DFT results

When thermally driven ALD of Mo on Mo(110) with molybdenum 2,4-pentanedionate, Mo(C5H7O2)3, followed by N2O (doses: 10 Pa for 2 s then 100 Pa for 10 s, with 5 s purges, acac: acetylacetonate) is calculated with a mean-field microkinetic model on RPBE//rev-vdW-DF2 (worse than guessing on published processes) (remark: this model missed its lab check; the precursor already loosens a ligand as it lands; the model has no sink for the precursor's carbon, so any that stays limits growth; no sign that the precursor is stable; saturation is unsure, as dense layers rebuild the surface), the upper temperature limit of the ALD window (scanned from 50 to 400 °C) is 400 °C.
We ran a mean-field microkinetic model on r2SCAN+rVV10//rev-vdW-DF2 (worse than guessing on published processes) on thermal ALD of Ir on Ir(211) using Ir(acac)(CO)2 and NH3 (doses: 10 Pa for 2 s then 100 Pa for 10 s, with 5 s purges, acac: acetylacetonate) (remark: this model missed its lab check; every site acts as a step edge in the model; the precursor already loosens a ligand as it lands; the model has no sink for the precursor's carbon, so any that stays limits growth; no sign that the precursor is stable) and found that its upper temperature limit of the ALD window (scanned from 50 to 400 °C) is 400 °C.
When thermal ALD of RhSi on Si-terminated MnP-type RhSi(011) (axes b < a < c) from RhCp(CO)2, then Si3H8 (doses: 10 Pa for 2 s then 100 Pa for 10 s, with 5 s purges) is calculated with a mean-field microkinetic model on optB88-vdW//rev-vdW-DF2 (worse than guessing on published processes) (remark: this model missed its lab check; the model has no sink for the precursor's carbon, so any that stays limits growth; no sign that the precursor is stable), the upper temperature limit of the ALD window (scanned from 50 to 400 °C) is 400 °C.
We ran a mean-field microkinetic model on optB88-vdW//rev-vdW-DF2 (worse than guessing on published processes) on ABC-type thermal ALD of Rh on Rh(111) with Rh(acac)(cod) (A), HI (B) and H2 (C) (doses: 10 Pa for 2 s then 100 Pa for 10 s then 100 Pa for 10 s, with 5 s purges, acac: acetylacetonate, cod: 1,5-cyclooctadiene) (remark: this model missed its lab check; the model has no sink for the precursor's carbon, so any that stays limits growth; no sign that the precursor is stable) and found that its upper temperature limit of the ALD window (scanned from 50 to 400 °C) is 400 °C.
We ran a mean-field microkinetic model on optB88-vdW//rev-vdW-DF2 (worse than guessing on published processes) on thermal ALD of Ru on Ru(10-15) from Ru(C6H6)(chd), then HCOOH (doses: 10 Pa for 2 s then 100 Pa for 10 s, with 5 s purges, chd: 1,3-cyclohexadiene) (remark: this model missed its lab check; every site acts as a step edge in the model; the precursor already loosens a ligand as it lands; the model has no sink for the precursor's carbon, so any that stays limits growth; no sign that the precursor is stable) and found that its upper temperature limit of the ALD window (scanned from 50 to 400 °C) is 325 °C.
We ran a mean-field microkinetic model on RPBE//rev-vdW-DF2 (worse than guessing on published processes) on thermal ALD of RhAl on Al/Rh-terminated RhAl(110) from RhCp(CO)2, then AlCl3, then H2 (doses: 10 Pa for 2 s then 100 Pa for 10 s then 100 Pa for 10 s, with 5 s purges) (remark: this model missed its lab check; the model has no sink for the precursor's carbon, so any that stays limits growth; no sign that the precursor is stable) and found that its upper temperature limit of the ALD window (scanned from 50 to 400 °C) is 300 °C.
We ran a mean-field microkinetic model on r2SCAN+rVV10//rev-vdW-DF2 (worse than guessing on published processes) on thermal ALD of IrAl on Al/Ir-terminated IrAl(110) from Ir(C2H4)2Cp, then Al(N(CH3)2)3, then H2 (doses: 10 Pa for 2 s then 100 Pa for 10 s then 100 Pa for 10 s, with 5 s purges) (remark: this model missed its lab check; the model has no sink for the precursor's carbon, so any that stays limits growth; no sign that the precursor is stable) and found that its upper temperature limit of the ALD window (scanned from 50 to 400 °C) is 375 °C.